DFT results

| compound | system | functional | deformation energy of the surface [eV] | deformation energy of the adsorbate [eV] | interaction energy of the deformed adsorbate and surface [eV] | nonlocal dispersion term of the adsorption energy [eV] | zero-point energy change on adsorption [eV] | highest harmonic wavenumber of the adsorbate [cm-1] |
|---|---|---|---|---|---|---|---|---|
| NH2/Si(100) adsorption system, bare p(2×2) substrate with buckled dimers | coverage 0.85 × 10¹⁴ cm⁻², molecular state | r²SCAN+rVV10 | 0.52 | 0.06 | -4.31 | -0.09 | 0.17 | 3634 |